crystal & system & theory & remark & result \\
\hline
an isolated pair of neutral Mo and Ag atoms & lowest electronic state found & scalar-relativistic r2SCAN & - & highest occupied orbital energy (0.3 Å apart) -4.84 eV; highest occupied orbital energy (0.35 Å apart) -4.13 eV; highest occupied orbital energy (0.4 Å apart) -4.13 eV; highest occupied orbital energy (0.45 Å apart) -4.03 eV; highest occupied orbital energy (0.5 Å apart) -4.99 eV; highest occupied orbital energy (0.6 Å apart) -4.19 eV \\
the gas-phase dissociation WCpH2 → WCpH + H & - & ωB97M-V//ωB97X-D3(BJ) & not checked against measurements; a ground state's spin is unsure & bond dissociation energy at 0 K 3.11 eV \\
clean RuAl(110) surface & O atom (bonded to C and Ti) of intact adsorbed Ti(OMe)4, adsorption density 1.00 nm⁻² & PBEsol ΔSCF on r2SCAN+rVV10 geometries & its lab check passed, but had no case like this & core-level O 1s binding energy (from the Fermi level, calibrated to one measured line) 531.06 eV \\
adlayer of Me-amd on Ni-terminated δ-Ni2Si(100) (axes b < a < c) & 1.57 nm² cell, Me-amd: N,N'-dimethylacetamidinate & optB88-vdW//rev-vdW-DF2 & not checked against measurements & mean formation energy per adsorbate (0.6 per nm², against CH4(g), NH3(g) and H2(g)) 2.75 eV; mean formation energy per adsorbate (1.3 per nm², against CH4(g), NH3(g) and H2(g)) 2.71 eV; mean formation energy per adsorbate (1.9 per nm², against CH4(g), NH3(g) and H2(g)) 2.71 eV; mean formation energy per adsorbate (2.5 per nm², against CH4(g), NH3(g) and H2(g)) 2.71 eV; mean formation energy per adsorbate (3.2 per nm², against CH4(g), NH3(g) and H2(g)) 2.79 eV; mean formation energy per adsorbate (3.8 per nm², against CH4(g), NH3(g) and H2(g)) 2.89 eV \\
the gas-phase dissociative electron attachment e⁻ + SiMe2(OEt)2 → SiMe2(OEt)⁻ + OEt & - & ωB97M-V//ωB97X-D3(BJ) & not checked against measurements; a structure keeps a stray imaginary mode & thermochemical threshold energy at 0 K 4.16 eV \\
amorphous-phase SiO2 & one CO molecule, TS geometry at one supercell's bottleneck, ringed by 9 Si and 9 O atoms and centred 2.56 Å from the nearest atom of the empty host, with a closest C–O contact of 2.74 Å & r2SCAN+rVV10 & a learned potential made the glass & Bader charge of the molecule -0.01 e; bond length in the molecule 1.136 Å; largest displacement of an atom of the glass 0.20 Å; strain energy of the glass 0.06 eV \\
Si(100)-(2×1), with one Cl on each dimer atom & etch step Cl2(g) → Cl (held as an anion, near the surface but with no covalent bond to it) + Cl (on a further Si and a further Si), with the surface's Si-Si parted (the first reaction of Cl2 near the Ge-Si back bond of (*Si)2(*SiCl)GeCl; Ge in place of the reacting Si atom), 1.18 nm² cell & r2SCAN+rVV10 & - & zero-point correction to the activation barrier (from the adsorbed state) 0.00 eV; zero-point correction to the transition-state energy (relative to the separated reactants) 0.01 eV; zero-point correction to the adsorption energy before reaction 0.01 eV; zero-point correction to the reaction energy (from the separated reactants to the product) 0.03 eV \\
reaction Ru(cymene)(tmm)* + O* → Ru(cymene)* + CH2C(CH2)CH2O* on Ru(0001) & cymene: p-cymene, tmm: trimethylenemethane & RPBE//rev-vdW-DF2 & this method puts whole depositions too far uphill & reaction energy (each species adsorbed separately) -1.97 eV \\